Formula  Symmetry  Case  Theory  Remark  Theoretical band gap [eV]
Pd2SeTeS2  P1  -  rVV10  -  0.00
RuPdGa2(110) surface  P4/mmm  10.8 Å thick film  r2SCAN  -  0.00
InAl3As3Sb  Cm  (010) surface, 6.3 Å film  r2SCAN  -  0.63
AlB2N2P(100) surface  I-4m2  5.9 Å thick film  LDA  doubtful: the cells may differ in a second way, such as a distortion that only some of them made, so their differences needn't come from the stated change  0.71
SnPbGe4Si10  Amm2  -  GFN1-xTB (tight binding)  -  0.00
LuRhSn(10-10) surface  P-62m  6.5 Å thick film  r2SCAN  -  0.00
MnFe2Ni3(010) surface  Amm2  5.2 Å thick film  HSE06  -  0.00
NiAs-type NbS(10-10) surface  -  14.1 Å thick film  r²SCAN+D3(BJ)-ATM  -  0.00